* SiO2(101) (α-cristobalite, 4.9 single silanols/nm²), band of the torsion of OH bonded to Si (one mode per cell) at the reacting site before the step O-HfCl3* + MeOH → O-HfCl2(OMe)* + HCl (earlier: HfCl4 binds at O-H and loses Cl as HCl), A_cell = 1.6 nm²: rev-vdW-DF2 (remark: such values missed their lab check in r2SCAN+rVV10) wave number (harmonic) 501 cm⁻¹